Computed values

When YSc2In2N5 (R3m) (R3m chemical order, 25% hetero-pairs) is calculated with PET-OMat-S (machine-learned potential), the relative energy vs. the R-3m ordering with 0% heteroatomic pairs is 5.286 meV atom⁻¹.
We ran r2SCAN on Sc2InAl2N5 (R3m) (R3m chemical order, 12% hetero-pairs) (remark: doubtful: it includes the strain energy of another functional's geometry) and found that its relative energy vs. the R-3m ordering with 0% heteroatomic pairs is -9.134 meV atom⁻¹.